First-principles data

According to DFT (r2SCAN), Zr at the Al position paired with Ge at the Al position in AlN (most stable configuration of each charge state) (remark: not checked against measurements) has a relaxation volume ΔV_rel of the 0 charge state of 15.3 Å³, a dE_f/dε for biaxial strain in the (001) plane, tension positive, q = 0 of -265 meV/%, a strain sensitivity of the defect formation energy under [100] uniaxial tensile stress, signed minimum over orientations (q = 0) of -109 meV/% and a maximum ∂E_form/∂ε over orientations, uniaxial tension along [100] with lateral relaxation, charge state 0 of -88 meV/%.
At the DFT (r2SCAN) level, N at the O position paired with C at the O position in ferroelectric orthorhombic HfO2 (most stable configuration of each charge state) (remark: not checked against measurements) shows a relaxation volume ΔV_rel of the 0 charge state of 3.0 Å³.
According to DFT (r2SCAN), C on O's site next to Zn on Al's site in alpha-Al2O3 [R-3c] (in its lowest form at each charge) (remark: not checked against measurements) has a relaxation volume in charge state -1 with the Fermi level at the valence band maximum of 10.4 Å³ and a relaxation volume of the defect with charge -1, electron chemical potential at the CBM of 2.5 Å³.
According to HSEsol, O in an interstitial position paired with Be at the Si position in 4H-CSi [P6_3mc] (most stable configuration of each charge state) (remark: not checked against measurements) has a relaxation volume in charge state -1 with the Fermi level at the valence band maximum of 8.0 Å³, a relaxation volume of the defect with charge -1, electron chemical potential at the CBM of 7.6 Å³, a dΔE_f/dε for (001) in-plane biaxial strain (positive in tension), q = -1, ε_F = 0 at the VBM of -174 meV/%, a rate of change of the formation energy with uniaxial-stress tensile strain along [100], q = -1, Fermi energy at the valence band edge, lowest value over orientations of -105 meV/% and an upper limit over orientations of the formation energy vs. tensile strain slope, uniaxial stress along [100], charge -1, Fermi energy at the valence band edge of 4 meV/%.